Computed values

silylation channel of the gas-phase TaBr5 + SiHCl3 reaction leading to Ta(SiCl3)Br4 + HBr
functional: ωB97X-D3(BJ)
newly formed Ta–Si bond distance in product 1: 2.57 Å
Ta-Si Mayer BO (bond formed, product 1): 0.86
q_Hirshfeld(Ta) in product 1: 0.38 e
length of the newly formed H–Br bond in the second product: 1.42 Å
second-product Mayer bond order for the newly created H–Br bond: 0.99